Simulation summary

[GGA-PBE] monoclinic Pb3Zn2SeTe4 [No. 12]: computed smallest direct gap = 0.438 eV